Compound; Symmetry; Method; Bader partial charge averaged over Cs sites [e]; Bader partial charge averaged over Ba sites [e]; Bader partial charge averaged over Zn sites [e]; Bader partial charge averaged over F sites [e]
Cs2BaZn3F12; R-3m, no. 166; r2SCAN; 0.95; 1.75; 1.68; -0.72